Q: What does HSE06-D3(BJ)//r2SCAN+rVV10 give for the reaction Al(HCOO)3* → Al vacancy + Al(HCOO)3(g) at a top Al atom (originally bonded to 3 F and 3 O) on fluorinated α-phase Al₂O₃(0001) with 10.2 F per square nanometre (surface: rebuilt, cell area: 1.37 nm²) (remark: not checked against measurements; the starting site has a lower form; the surface has many rebuilt forms, and lower ones may exist)?
A: The E_des(etch product) is 5.52 eV.

Task: estimate the r2SCAN+rVV10 result for one Mo atom on free-standing pristine monolayer 1H-WSe2, at 6% biaxial tension (where it lands, in a periodic sheet of 81 atoms) (remark: the spin state depends on the k-mesh).
Answer: absolute HOMO level on the vacuum scale, atom side -4.39 eV and ε_LUMO relative to E_vac on the atom's side -4.25 eV

Task: estimate the RPBE//rev-vdW-DF2 result for CH₃O(a) → CH₃(a) + O(a) on the Si-terminated (112) face of the tetragonal polymorph of WSi₂ (remark: the surface itself rearranges).
Answer: forward barrier Ea,fwd, referenced to the adsorbed reactant 2.13 eV

Q: What does LAK on r2SCAN geometries give for an In atom (neighbours O at 2.11, 2.12, 2.13, 2.13, 2.33 and 2.35 Å; nearest metal Ga at 3.06 Å; 3.94 Å from the defect) at interstitial H (charge 0; as H on metal; nearest metals Zn at 1.6 Å, Zn at 1.7 Å, Zn at 1.9 Å, Zn at 3.2 Å and Zn at 3.2 Å) in amorphous In-Ga-Zn-O (In:Ga:Zn = 2:1:3) (remark: a learned potential made the glass; the structure isn't a minimum in HSE06; the isotropic part lacks core polarization; this form is never the stable one in HSE06)?
A: The A_iso(¹¹⁵In) is -73.0 MHz, the smallest-magnitude eigenvalue of the In-115 hyperfine matrix is -66.0 MHz, the principal value of A(¹¹⁵In) with the second-largest magnitude is -76.0 MHz and the ¹¹⁵In A-tensor principal value (largest by absolute value) is -78.0 MHz.